Computed values

hydroxyl-covered (0001) face of alpha-Al₂O₃ bearing 15.3 bridged OH groups per square nanometre, C atom (in C7H9Ru; bonded to H, 2 C and Ru; one of 4 alike) of the adsorbed product of the step O-H* + Ru(EtCp)2 → O-Ru(EtCp)* + EtCpH, adsorbed at an areal density of 0.73/nm² / HSE06 ΔSCF on r2SCAN+rVV10 geometries (remark: its lab check passed, but had no case like this; the product may have lower forms) / C 1s binding energy (referenced to the vacuum level of the adsorbate-free surface, calibrated to one measured line): 288.58 eV
pristine aluminum (111) substrate, C atom (bonded to H and 2 C) of intact adsorbed acetylacetone (enol), adsorbed at an areal density of 0.91/nm² / RPBE ΔSCF on r2SCAN+rVV10 geometries (remark: its lab check passed, but had no case like this) / carbon 1s electron binding energy below the Fermi level after calibration against a single experimental peak: 284.08 eV
clean RuAl(110), C atom (bonded to H and 2 C, and to Ru of the surface; one of 2 alike) of intact adsorbed thiophene, adsorbed at an areal density of 1.00/nm² / PBEsol ΔSCF on r2SCAN+rVV10 geometries (remark: its lab check passed, but had no case like this; at best metastable, as a reacted form is lower) / carbon 1s electron binding energy below the Fermi level after calibration against a single experimental peak: 284.28 eV
TiN(111) slab capped by a complete O plane in place of the next N plane, with one O–H bond per three capping O atoms, C atom (in C5H14AlO; bonded to 3 H and C; one of 2 alike) of reacted AlMe2(OiPr) (turned into C5H14AlO (with H from the slab, on O)), adsorbed at an areal density of 1.08/nm² / PBEsol ΔSCF on r2SCAN+rVV10 geometries (remark: its lab check passed, but had no case like this; an idealized termination; other products may be lower; the hole is probably overscreened in this small cell) / carbon 1s electron binding energy below the Fermi level after calibration against a single experimental peak: 285.76 eV
pristine iridium (111) substrate, C atom (bonded to 2 H and C, and to Ir of the surface; one of 2 alike) of intact adsorbed C2H4, adsorbed at an areal density of 0.98/nm² / RPBE ΔSCF on r2SCAN+rVV10 geometries / carbon 1s electron binding energy below the Fermi level after calibration against a single experimental peak: 283.06 eV
non-crystalline SiO₂ carrying 4.1 OH per nm² of surface, C atom (in C12H14Hf; bonded to H, 2 C and Hf; one of 8 alike) of the adsorbed product of the step O-H* + O-Hf(MeCp)2(OMe)* → (O)2Hf(MeCp)2* + MeOH (earlier: Hf(MeCp)2Me(OMe) binds at O-H and loses Me as CH4), adsorbed at an areal density of 0.69/nm² / HSE06 ΔSCF on r2SCAN+rVV10 geometries (remark: its lab check passed, but had no case like this; one small patch, and a learned potential made the glass; the surface is metastable, as it has a lower form; the product may have lower forms) / C 1s binding energy (referenced to the vacuum level of the adsorbate-free surface, calibrated to one measured line): 290.26 eV
pristine tungsten (110) substrate, C atom (bonded to 3 H and Si; one of 3 alike) of intact adsorbed SiMe3(OMe), adsorbed at an areal density of 0.88/nm² / PBEsol ΔSCF on r2SCAN+rVV10 geometries (remark: its lab check passed, but had no case like this; the hole is probably overscreened in this small cell; a charge-transfer final state, so the main line may lie higher) / carbon 1s electron binding energy below the Fermi level after calibration against a single experimental peak: 285.23 eV
hydroxylated monoclinic HfO2(-111), with 2.3 terminal OH and 2.3 bridging OH per nm², C atom (bonded to N and 3 C; one of 2 alike) of intact adsorbed SiH2(NHtBu)2, coverage 0.76 per nm² / PBEsol ΔSCF on r2SCAN+rVV10 geometries (remark: its lab check passed, but had no case like this) / C 1s binding energy (referenced to the vacuum level of the adsorbate-free surface, calibrated to one measured line): 290.81 eV
beta-Si₃N₄ (0001) (clean surface), C atom (bonded to 3 H and Si; one of 3 alike) of intact adsorbed SiMe3Cl, adsorbed at an areal density of 0.67/nm² / HSE06 ΔSCF on r2SCAN+rVV10 geometries (remark: its lab check passed, but had no case like this; the surface is metastable, as it has a lower form; at best metastable, as a reacted form is lower) / C 1s binding energy (referenced to the vacuum level of the adsorbate-free surface, calibrated to one measured line): 290.62 eV
silicon (100) surface (2×1) whose dimers each carry one hydrogen atom and one OH group, with all the groups on the same side of the row, C atom (in C3H6O2; bonded to 3 H and C) of reacted EtCOOH (inserted into a surface Si-Si bond), adsorbed at an areal density of 0.85/nm² / HSE06 ΔSCF on r2SCAN+rVV10 geometries (remark: other products may be lower) / C 1s binding energy (referenced to the vacuum level of the adsorbate-free surface, calibrated to one measured line): 289.32 eV
hydroxylated anatase TiO2(001), with 4.7 terminal OH per nm², C atom (in C5H16NSi, which has no bond to the surface; bonded to 3 H and Si; C-Si 1.85 Å; one of 2 alike) of reacted SiMe3(NMe2) (turned into C5H16NSi (with H from the slab, with no bond to the surface)), coverage 0.78 per nm² / PBEsol ΔSCF on r2SCAN+rVV10 geometries (remark: its lab check passed, but had no case like this; the real surface's full reconstruction is left out; other products may be lower) / C 1s binding energy (referenced to the vacuum level of the adsorbate-free surface, calibrated to one measured line): 290.31 eV
gaseous (bis(trimethylsilyl)amido)diethylindium (InEt2(hmds)), C atom (bonded to 3 H and Si; C-Si 1.89 Å; one of 2 alike), in the isolated-molecule limit / PBEsol ΔSCF on r2SCAN+rVV10 geometries (remark: its lab check passed, but lacked some of these elements) / vacuum-referenced C 1s core-level binding energy calibrated against one experimental peak: 289.67 eV / C 1s chemical shift referenced to the carbon atom bonded to 4 H in the free CH₄ molecule: -1.17 eV
gaseous ethanethiol (EtSH), C atom (bonded to 2 H, C and S), in the isolated-molecule limit / RPBE ΔSCF on r2SCAN+rVV10 geometries / vacuum-referenced C 1s core-level binding energy calibrated against one experimental peak: 291.47 eV / C 1s chemical shift referenced to the carbon atom bonded to 4 H in the free CH₄ molecule: 0.63 eV
gaseous tris(dimethylamido)aluminium dimer ([Al(NMe2)3]2), C atom (bonded to 3 H and N; C-N 1.48 Å; one of 4 alike), in the isolated-molecule limit / HSE06 ΔSCF on r2SCAN+rVV10 geometries (remark: its lab check passed, but lacked some of these elements) / vacuum-referenced C 1s core-level binding energy calibrated against one experimental peak: 291.22 eV / C 1s chemical shift referenced to the carbon atom bonded to 4 H in the free CH₄ molecule: 0.38 eV
gaseous dimethylamine (HNMe2), C atom (bonded to 3 H and N; one of 2 alike), in the isolated-molecule limit / PBEsol ΔSCF on r2SCAN+rVV10 geometries / vacuum-referenced C 1s core-level binding energy calibrated against one experimental peak: 291.41 eV / C 1s chemical shift referenced to the carbon atom bonded to 4 H in the free CH₄ molecule: 0.57 eV
pristine molybdenum (110) substrate, C atom (bonded to 2 H, C and Si) of intact adsorbed Si(nPr)Cl3, adsorbed at an areal density of 0.89/nm² / PBEsol ΔSCF on r2SCAN+rVV10 geometries (remark: its lab check passed, but had no case like this; at best metastable, as a reacted form is lower) / carbon 1s electron binding energy below the Fermi level after calibration against a single experimental peak: 284.80 eV
ZrO₂(1̄11) (monoclinic, hydroxylated, bridging OH at 4.5 nm⁻²), C atom (in C5H9O2; bonded to 2 O and C) of reacted tBuCOOH (split into C5H9O2 (on Zr) and H (on O)), adsorbed at an areal density of 0.75/nm² / HSE06 ΔSCF on r2SCAN+rVV10 geometries (remark: its lab check passed, but had no case like this; other products may be lower; less sure, as electrons probably drifted into a level that the hole pulls down) / C 1s binding energy (referenced to the vacuum level of the adsorbate-free surface, calibrated to one measured line): 293.38 eV
gaseous tetramethoxohafnium (Hf(OMe)4), C atom (bonded to 3 H and O; one of 4 alike), isolated molecule / RPBE ΔSCF on r2SCAN+rVV10 geometries (remark: its lab check passed, but lacked some of these elements) / vacuum-referenced C 1s core-level binding energy calibrated against one experimental peak: 291.87 eV / C 1s chemical shift referenced to the carbon atom bonded to 4 H in the free CH₄ molecule: 1.03 eV
bare a-InGaZnO₄, C atom (in CH3Al; bonded to 3 H and Al) of the adsorbed product of the step AlMe2* → AlMe* + Me* (earlier: AlMe3 monomer dissociates at its bond to Me), adsorbed at an areal density of 0.86/nm² / HSE06 ΔSCF on r2SCAN+rVV10 geometries (remark: its lab check passed, but had no case like this; one small patch, and a learned potential made the glass; the product may have lower forms) / C 1s binding energy (referenced to the vacuum level of the adsorbate-free surface, calibrated to one measured line): 289.55 eV
Ru(0001)-p(2×2)-O (θ = 1/4, hcp sites), C atom (bonded to 3 H and C; one of 3 alike) of intact adsorbed (2,4-dimethylpentadienyl)(ethylcyclopentadienyl)ruthenium, adsorbed at an areal density of 0.99/nm² / RPBE ΔSCF on r2SCAN+rVV10 geometries (remark: its lab check passed, but had no case like this; the hole is probably overscreened in this small cell) / carbon 1s electron binding energy below the Fermi level after calibration against a single experimental peak: 284.91 eV
gaseous diethylamine (HNEt2), C atom (bonded to 3 H and C; one of 2 alike), in the isolated-molecule limit / RPBE ΔSCF on r2SCAN+rVV10 geometries / vacuum-referenced C 1s core-level binding energy calibrated against one experimental peak: 290.51 eV / C 1s chemical shift referenced to the carbon atom bonded to 4 H in the free CH₄ molecule: -0.33 eV
gaseous 1-methylcyclopentadiene (MeCpH), C atom (bonded to 3 C), isolated molecule / r2SCAN ΔSCF on r2SCAN+rVV10 geometries / vacuum-referenced C 1s core-level binding energy calibrated against one experimental peak: 290.05 eV / C 1s chemical shift referenced to the carbon atom bonded to 4 H in the free CH₄ molecule: -0.79 eV / C 1s XPS shift due to initial-state effects, relative to C with 4 bonded H neighbors in CH₄ vapor: 0.68 eV / final-state contribution to the C 1s core-level shift relative to C bonded to 4 H in gas-phase CH₄: -1.47 eV
gaseous trimethylphosphine (PMe3), C atom (bonded to 3 H and P; one of 3 alike), in the isolated-molecule limit / HSE06 ΔSCF on r2SCAN+rVV10 geometries / vacuum-referenced C 1s core-level binding energy calibrated against one experimental peak: 290.30 eV / C 1s chemical shift referenced to the carbon atom bonded to 4 H in the free CH₄ molecule: -0.54 eV
clean Si-Co-Si trilayer-terminated CoSi₂(111), C atom (in CH3AlCl; bonded to 3 H and Al) of reacted AlMe2Cl (split into CH3AlCl (on Co and Si) and CH3 (on Si)), adsorbed at an areal density of 0.91/nm² / PBEsol ΔSCF on r2SCAN+rVV10 geometries (remark: its lab check passed, but had no case like this; other products may be lower) / carbon 1s electron binding energy below the Fermi level after calibration against a single experimental peak: 283.48 eV